Simulation summary

ZrHf$_{3}$C$_{4}$ in Pmmm, cell parameters taken from ZrNb$_{3}$C$_{4}$ by HSEsol => calculated electronic band gap 0.00 eV
GeO$_{2}$ in Ima2, uniaxial [100] strain of -1% by HSE06 => calculated electronic band gap 5.66 eV [experiment: unstrained GeO2 (rutile, P42/mnm): band gap = 4.68 eV]
ErAuCu$_{4}$ in F$\bar{4}$3m, ε$_{biax}$ = -1.2% in the (001) plane by HSE06 => calculated electronic band gap 0.00 eV
Ga$_{3}$BP$_{3}$Sb in Amm2 by r2SCAN => calculated electronic band gap 0.00 eV
BaSr$_{2}$O$_{3}$ in P$\bar{3}$m1 by r2SCAN50 => calculated electronic band gap 7.24 eV
BePbSb$_{2}$ in I$\bar{4}$2d, under biaxial strain of +2% in the (100) plane, other dimensions fixed by HSE06 => calculated electronic band gap 0.00 eV
wurtzite MgTe in P63mc by MVS => calculated electronic band gap 4.03 eV [experiment: band gap = 3.49 eV (β, wurtzite, direct)]
tetragonal SiS$_{2}$ in I$\bar{4}$2d by LDA => calculated electronic band gap 2.98 eV
TiPd$_{2}$ in I4/mmm, uniaxial [100] strain of +1% by LAK => calculated electronic band gap 0.00 eV
ZnNS3 in C2/m by HSE06+D3(BJ) (remark: doubtful) => calculated electronic band gap 0.34 eV
Zr$_{2}$TiNb$_{6}$ in Fmmm by LDA => calculated electronic band gap 0.00 eV
Ti$_{2}$ZrVGe$_{2}$ in P$\bar{4}$m2, ε$_{biax}$ = -1.5% in the (001) plane by HSE06 => calculated electronic band gap 0.00 eV
La$_{3}$In$_{2}$ in Immm, ε$_{biax}$ = -1.2% in the (010) plane by HSEsol+SOC => calculated electronic band gap 0.00 eV
double perovskite NaLa$_{2}$TaO$_{6}$ by HISS => calculated electronic band gap 6.48 eV
Pb2HfSnO6 in R3 by HSE06 => calculated electronic band gap 4.06 eV
graphite (C) in P6$_{3}$/mmc, under +3.6% shear between [11$\bar{2}$0] and [0001] by BEEF-vdW (remark: doubtful: it relaxed to a cell whose proportions differ from the given one's by over 8%) => calculated electronic band gap 0.00 eV [experiment: unstrained C (graphite, P63/mmc): band gap = 0.0 eV (0 K)]